crystal; functional; remark; refractive index at 1550 nm
Se0.76As0.24 glass; r2SCAN with HSE06's shift; a learned potential made the glass; 2.761
amorphous Sb31As18S41Te10; r2SCAN with HSE06's shift; a learned potential made the glass; 3.251
amorphous As28Sb5Te37Se30; r2SCAN with HSE06's shift; a learned potential made the glass; 3.814
As0.39Se0.33Si0.17Sb0.11 glass; r2SCAN with HSE06's shift; a learned potential made the glass; 3.039
S0.58As0.21Ge0.21 glass; r2SCAN with HSE06's shift; a learned potential made the glass; 2.322
amorphous Ge38Te39Se23; r2SCAN with HSE06's shift; a learned potential made the glass; 3.754
Te0.59Ge0.21Sb0.2 glass; r2SCAN with HSE06's shift; a learned potential made the glass; 4.852
Se0.61As0.3Ge0.09 glass; r2SCAN with HSE06's shift; a learned potential made the glass; 2.751
Te0.63As0.17Ge0.15Sb0.05 glass; r2SCAN with HSE06's shift; a learned potential made the glass; 4.368
amorphous As40Sb11Se49; r2SCAN with HSE06's shift; a learned potential made the glass; 3.198
Ge0.4Se0.34As0.26 glass; r2SCAN with HSE06's shift; a learned potential made the glass; 3.982
amorphous Si25Ge20Sn13Te42; r2SCAN with HSE06's shift; a learned potential made the glass; 4.312
Se0.41Ge0.23Sb0.18Te0.18 glass; r2SCAN with HSE06's shift; a learned potential made the glass; 3.429
Te0.45Sb0.25S0.25As0.05 glass; r2SCAN with HSE06's shift; a learned potential made the glass; 4.392
Se0.63Sb0.31Ge0.06 glass; r2SCAN with HSE06's shift; a learned potential made the glass; 3.067
amorphous Ge25Sb5Te53S17; r2SCAN with HSE06's shift; a learned potential made the glass; 3.659
Te0.86Si0.14 glass; r2SCAN with HSE06's shift; a learned potential made the glass; 4.191
Te0.88Ga0.07Ge0.05 glass; r2SCAN with HSE06's shift; a learned potential made the glass; 4.616
Te0.63As0.2Ge0.17 glass; r2SCAN with HSE06's shift; a learned potential made the glass; 4.238
amorphous Si36Ge28Se36; r2SCAN with HSE06's shift; a learned potential made the glass; 3.201
Se0.3As0.27Ge0.25Te0.18 glass; r2SCAN with HSE06's shift; a learned potential made the glass; 3.436
Te0.65Sb0.3Se0.05 glass; r2SCAN with HSE06's shift; a learned potential made the glass; 4.895
Te0.59Si0.41 glass; r2SCAN with HSE06's shift; a learned potential made the glass; 3.051
amorphous Sb43Ga17Ge10Se30; r2SCAN with HSE06's shift; a learned potential made the glass; 4.672